DFT results

compound, symmetry, system, method, mean outward shift of the defect site's first shell of neighbours [Å], largest shift of a host atom [Å]
Hf2Nb2TiC5, R3m, "neutral Hf vacancy (site 1 of 2), 40-atom cell", DFT (r2SCAN), 0.075, 0.084
K2CuPbN6O12, Fmmm, "neutral Pb-on-K antisite defect, cell size N_atoms = 44", DFT (PBEsol), -0.058, 0.305
Ta2PdSe6, C2/m, "neutral Pd-on-Se antisite defect (site 3 of 3), cell size N_atoms = 27", r²SCAN+rVV10, -0.002, 0.215
Zr2NiAu3Al2, P3m1, "neutral Al-on-Ni antisite defect, cell size N_atoms = 32", DFT (r2SCAN), 0.064, 0.242
Au2In2BiSb, P-4m2, "neutral In vacancy (site 2 of 2), 24-atom cell", DFT (r2SCAN), 0.056, 0.201
K3NiO2, P42/mnm, "neutral K vacancy (12-fold site), 24-atom cell", DFT (r2SCAN), 0.041, 0.199
Cs2LaLuS4, P-3m1, "neutral La vacancy, 32-atom cell", DFT (r2SCAN), 0.247, 0.247
SnTaNbO6, Cm, "neutral vacant O site (site 5 of 6), cell size N_atoms = 27", hybrid DFT (HSE06), -0.065, 0.410
ScIrCoB2, I-4m2, "neutral vacant Ir site, cell size N_atoms = 25", DFT (r2SCAN), 0.068, 0.164
Be5Zn5S8Te2, Cm, "neutral Zn-on-Be antisite defect (site 3 of 5), cell size N_atoms = 40", hybrid DFT (HSE06), 0.158, 0.167
KZnSb, P-6m2, "neutral vacant Zn site, cell size N_atoms = 24", DFT (r2SCAN), -0.033, 0.064
Hf3Ti2C2N3, Imm2, "neutral vacant C site (next to 2 Hf and 4 Ti), cell size N_atoms = 50", DFT (r2SCAN), 0.114, 0.171
Cd3Zn3TeS3Se2, Cm, "neutral vacant S site (site 3 of 3), cell size N_atoms = 36", DFT (r2SCAN), -0.265, 0.619
CdAl2S3Se, P1, "neutral Cd-on-Al antisite defect (site 1 of 2), cell size N_atoms = 35", DFT (r2SCAN), 0.247, 0.270
Ti6GaSn2, P31m, "neutral Sn vacancy, 27-atom cell", DFT (r2SCAN), -0.061, 0.249
Zr6AuSn, Pm-3, "neutral Sn-on-Au antisite defect, cell size N_atoms = 32", DFT (r2SCAN), 0.045, 0.045
strontium thioaluminate, Cccm, "neutral vacant Sr site, cell size N_atoms = 28", DFT (r2SCAN), 0.012, 0.065
Pd4CuSn, C2/m, "neutral vacant Cu site, cell size N_atoms = 36", DFT (r2SCAN), -0.008, 0.081
Hf2Zr3N4, P-3m1, "neutral vacant Zr site (6-fold site), cell size N_atoms = 36", DFT (r2SCAN), 0.072, 0.081
MoZnInF6, P312, "neutral vacant F site, cell size N_atoms = 27", DFT (PBEsol), -0.098, 0.944
PtZn3, C2/m, "neutral Pt-on-Zn antisite (site 3 of 3), 32-atom cell", DFT (r2SCAN), 0.012, 0.112
Sc2SeS, R3m, "neutral Sc vacancy (site 2 of 2), 52-atom cell", DFT (r2SCAN), 0.033, 0.108
PtPd3Sb, C2/m, "neutral vacant Sb site, cell size N_atoms = 30", DFT (PBEsol), -0.064, 0.290
Zr2Ti2VC5, R-3m, "neutral vacant vanadium site, cell size N_atoms = 40", DFT (r2SCAN), 0.076, 0.091